Simulation summary

Calculations on the gas-phase dissociation Si2H5(NiPr2) → SiH3SiHN(CH(CH3)2)2 + H (parent molecule: (diisopropylamino)disilane) with ωB97M-V//ωB97X-D3(BJ) (remark: not checked against measurements) yield a bond dissociation energy (BDE) at 0 K of 3.64 eV. Calculations on wurtzite GaN co-doped with Mg (25% of cation sites) and Ti (25% of cation sites) (0 GPa, one Ga24Mg12Ti12N48 quasirandom supercell, spatially uniform +P to −P switching through P6_3/mmc) with DFT (LDA) (remark: the same calculation in r2SCAN+rVV10 missed its lab check; real films switch at far lower fields) yield a theoretical intrinsic coercivity from the steepest slope of the polarization-reversal path, forward of 15.2 MV/cm and a homogeneous-switching coercive field from the path's steepest slope, backward of 13.3 MV/cm. Calculations on PbTiO3 with the perovskite structure (epitaxial (001) film at -3% misfit strain, P4mm symmetry, apc ≤ bpc, single-domain state at 0 K, strain held fixed) with DFT (LDA) (remark: the same calculation in r2SCAN+rVV10 missed its lab check; functionals give different forms of the perovskite cell; the cell is polar, so this may be a frozen ferroelectric's response) yield a relative permittivity normal to the film between −1 and +1 MV/cm of 24.6, a field-induced polarization perpendicular to the film at 1 MV/cm, for the stiffer field polarity of 2.06 μC/cm² and a volumetric energy storage density (ESD) at 1 MV/cm across the film thickness in the stiffer bias polarity of 1.04 J/cm³. With harmonic transition-state theory on RPBE//rev-vdW-DF2, we obtain for MoF5(a) → MoF4(a) + F(a) on the Mo(110) surface with a preadsorbed boron density of 23.2 atoms/nm² (lateral cell area: 1.12 nm²) (remark: the saddle has no imaginary mode on a rigid slab) a reactive sticking coefficient at 300 °C (log10) of -0.1. Calculations on a fluorine-for-oxygen substitution complexed with an interstitial hydrogen atom in anatase TiO2 (I41/amd, No. 141) (charge +2, atom: O with 1 H at 0.98 Å and 3 Ti at 2.08 to 2.19 Å, 1.0 Å from the defect) with HSE06 ΔSCF on r2SCAN geometries (remark: such values missed their lab check) yield a binding-energy shift of the O 1s photoemission peak from its position in the defect-free material of 1.95 eV. With ωB97X-D3(BJ), we obtain for gaseous V(SH)3⁻ (quartet, anion of: tris(sulfanyl)vanadium) a ZPE of 0.714 eV, an ω_min (harmonic) of 45 cm⁻¹ and a highest harmonic vibrational frequency of 2726 cm⁻¹. With ωB97M-V//r2SCAN+rVV10, we obtain for WF6 adsorbed on a full inhibitor layer of acetic acid (bound by AcOH + OH* → C2H3O2* + H2O; 5.4 per nm²), less one molecule per cell, on amorphous Al2O3 surface with an OH density of 7.2 nm⁻² (slab cell with a surface area of 1.11 nm²) (remark: not checked against measurements; one patch of a glass that a learned potential made; the reference layer relaxed to a lower form; the slab has a lower form) a non-dissociative adsorption energy (negative if bound) of -0.56 eV. Calculations on an O atom (neighbours Ga at 1.83 Å (which has 4 O), Ga at 1.87 Å (5 O), In at 2.16 Å (5 O); 3.25 Å from the defect) at an O vacancy (charge +1; the missing O was bonded to 1 Ga and 2 Zn; nearest metals Zn at 1.6 Å, Ga at 2.0 Å, Zn at 2.2 Å, Ga at 3.2 Å and In at 3.6 Å) in amorphous 1:4:1 indium-gallium-zinc oxide with HSE06 on r2SCAN geometries (remark: a learned potential made the glass; this form is never the stable one in HSE06) yield a s-projected atomic spin population (PAW sphere) of 0.003 electrons and an on-site p spin magnetisation within the PAW radius of 0.047 electrons. Calculations on gaseous TaCl (name: tantalum monochloride) with CCSD(T)//ωB97X-D3(BJ) (remark: not checked against measurements; a ground state's spin is unsure) yield a vertical electron affinity (VEA) of 1.09 eV and an adiabatic electron affinity of 1.15 eV. Calculations on initially bare amorphous InGaZnO4, after replacing 3.4 O per nm² by 2 F each (1.16 nm² cell) with r2SCAN+rVV10 (remark: a rebuilt layer, which a real surface needn't reach; one patch of a glass that a learned potential made) yield an E_HOMO of the slab's top half (vs. vacuum level) of -7.85 eV and a LUMO energy of the top half of the slab with respect to the vacuum level of -6.01 eV. Calculations on the gas-phase dissociation TaF5(PMe3) → TaF4(PMe3) + F with B2GP-PLYP-D3(BJ)//ωB97X-D3(BJ) (remark: not checked against measurements) yield a bond dissociation energy (BDE) at 0 K of 6.27 eV. With rev-vdW-DF2//r2SCAN+rVV10, we obtain for the reaction O-SiH(NMe2)2* + H2O → O-SiH(NMe2)(OH)* + HNMe2 (co-reactant's ligand exchange; following O-H* + SiH(NMe2)3 → O-SiH(NMe2)2* + HNMe2; the grafted Si is bonded to one O of the surface) on silanol-terminated SiO2(101) in the α-cristobalite structure, αOH = 4.9 OH/nm² (single silanols only) (lateral cell area of 1.63 nm²) (remark: r2SCAN+rVV10 missed its lab check on barriers; a higher saddle may lie on the way; other bonds change too; the by-product is still bonded) a reverse barrier height with respect to the products in their adsorbed state of 0.48 eV. Calculations on the coincidence interface of tetragonal WSi2(110) with N-terminated TiN(111) (4:9 coincidence cell, rotation angle 0.2°, TiN strained by 1.2% and 0.4%) with DFT (PBEsol) (remark: the same calculation in r2SCAN missed its lab check; an idealized interface; a lower structure may exist) yield an adhesion work of 3.02 J/m2 and a W_sep, each face keeping its interfacial atoms of 3.79 J/m2. With HSE06 on r2SCAN geometries, we obtain for an O atom (neighbours Ga at 1.84 Å (which has 3 O), In at 2.05 Å (6 O), In at 2.28 Å (6 O); 3.01 Å from the defect) at an O vacancy (charge +1; the missing O was bonded to 2 In, 1 Ga and 1 Zn; nearest metals Ga at 2.0 Å, Zn at 2.5 Å, In at 2.7 Å, In at 3.1 Å and In at 3.6 Å) in amorphous 3:2:1 indium-gallium-zinc oxide (remark: a learned potential made the glass; it may ionize in a larger cell; this form is never the stable one in HSE06) a s-projected atomic spin population (PAW sphere) of 0.007 electrons and an on-site p spin magnetisation within the PAW radius of 0.035 electrons. With r2SCAN on HSE06 geometries, we obtain for a lanthanum-for-hafnium substitution complexed with a missing oxygen atom in monoclinic HfO2 (charge -2, spin 1/2, on the O site with 3 Hf at a mean 2.08 Å, about C1 symmetry, nucleus: Hf with 6 O at 2.13 to 2.44 Å, with the most spin) (remark: hardly checked against measurements for such a metal; the orbital term is left out, and may be large; the isotropic part lacks core polarization) a ¹⁷⁷Hf isotropic hyperfine parameter a_iso of 112 MHz and a ¹⁷⁷Hf anisotropic hyperfine parameter b (A∥ = a + 2b) of -7.63 MHz. Calculations on a Ti vacancy in a stack of monoclinic HfO2(010) between TiN(001) electrodes (6-fold N-coordinated site in the electrode, 4.2 Å from interface 1, 9.4×10¹³ cm⁻²) with DFT (PBEsol) (remark: one site in one model; only its sign was checked against measurements) yield an electron barrier shift (positive for an increase in effective work function) of 0.00 eV. Calculations on a Zn atom (bonded to 4 O; 3.43 Å from the defect) at interstitial H (charge -1; as a hydroxyl; nearest metals Zn at 2.4 Å, Zn at 2.4 Å, Zn at 2.5 Å, In at 2.7 Å and In at 3.0 Å) in amorphous oxide of In and Zn in the atomic ratio 1:1 with DFT (r2SCAN) (remark: such values missed their lab check; a learned potential made the glass; it may ionize in a larger cell; metals trap two of the electrons, and in HSE06 such forms are almost never as stable as charge +1) yield a ⁶⁷Zn C_Q of 31.3 MHz and an electric field gradient asymmetry parameter of 0.82. With r2SCAN molecular dynamics, we obtain for one impact of a neutral 6.8 eV Xe atom on bare Pt(111) surface (approach at 45° from perpendicular, extrapolated incoming path passing two first-layer Pt atoms at 1.17 and 1.94 Å, target temperature 0 K, depth increasing inward from the highest host atom) (remark: one trajectory, not a mean) a nearest-neighbor distance of the projectile at t = 119.8 fs of 2.17 Å, a nearest-neighbor distance of the projectile at t = 143.7 fs of 2.53 Å, a nearest-neighbor distance of the projectile at t = 201.3 fs of 3.20 Å, a nearest-neighbor distance of the projectile at t = 256.4 fs of 3.74 Å, a nearest-neighbor distance of the projectile at t = 284.1 fs of 4.14 Å and a nearest-neighbor distance of the projectile at t = 339.7 fs of 4.77 Å. Calculations on a Si dangling bond (backed by two Si and one Ge) with added H near the interface of SiO2 on Si0.75Ge0.25(110) strained to Si (z = 0.9 Å into Si0.75Ge0.25, with z = 0 at interface 2) with DFT (r2SCAN) (remark: one site in one model; a lower structure may be missing; the same calculation in HSE06 missed its lab check) yield a defect passivation energy with a reservoir of H2 molecules and a mid-gap Fermi level in Si0.75Ge0.25 (negative for an exothermic reaction) of -1.00 eV. With HSE06//r2SCAN+rVV10, we obtain for the reaction OH(surface) + HCl(g) → Cl(surface) + H2O(g) on silicon (100)-(2×1) whose dimers each hold one OH and one hydrogen, all OH on the same side of the row, after 2.5 OH per nm² are replaced by chlorine (A = 1.18 nm² per surface cell) (remark: r2SCAN+rVV10 missed its lab check on metals) an integral reaction energy at this coverage, averaged from zero coverage of -0.19 eV and an incremental reaction energy, averaged from 1.7 per nm² up to this coverage of -0.16 eV. With PBE0-D3(BJ)//ωB97X-D3(BJ), we obtain for FeH(CO)2⁻ formation from gaseous FeH(CO)3 by electron-induced dipolar dissociation with loss of CO⁺ (remark: not checked against measurements; the double hybrid and the other functionals disagree) a thermodynamic threshold energy at 0 K of 13.90 eV. Calculations on the reaction CH3O* → CH3* + O* on Si-terminated hexagonal MoSi2(10-11) with harmonic transition-state theory on r2SCAN+rVV10//rev-vdW-DF2 (remark: the same calculation in rev-vdW-DF2 missed its lab check on barriers) yield a log10(kf/s⁻¹) at 200 °C of -5.2, a log10(kf/s⁻¹) at 300 °C of -1.9, a log10(kf/s⁻¹) at 400 °C of 0.4 and a log10 of the reverse rate constant in s⁻¹ at 300 °C, per site at unit coverages of -10.7. With hybrid DFT (HSE06), we obtain for Ge migration by the vacancy mechanism in monoclinic ZrO2 (P21/c) (path: the lowest for long-range travel along one line, on Zr's site, paired with a vacancy of Zr, charge -4) (remark: a rival form or path lies close; not checked against measurements) a lowest principal value of the elastic dipole difference, saddle point minus orientation-averaged ground state (positive = expansive) of -14.2 eV, a second-largest eigenvalue of the migration dipole tensor P_sad − ⟨Pgs⟩, ground state averaged over its orientations, positive sign for dilation of -8.3 eV and a largest principal value of the saddle-point elastic dipole tensor relative to the orientationally averaged ground-state dipole tensor (positive for lattice expansion) of 10.1 eV. Calculations on the Ru(CH2CHCHCH2)(CO)3/H2O thermal ALD process for Ru on Ru(0001) (doses: 10 Pa for 2 s then 100 Pa for 10 s, with 5 s purges) with a mean-field microkinetic model on rev-vdW-DF2 (worse than guessing on published processes) (remark: this model missed its lab check; the precursor already loosens a ligand as it lands; the model has no sink for the precursor's carbon, so any that stays limits growth; no growth of Ru, with solid C favoured; that may be false, as this functional puts deposition too far uphill) yield a net Ru loading per cycle at T = 100 °C of 0.00 atoms/nm² and a net Ru loading per cycle at T = 200 °C of 0.00 atoms/nm².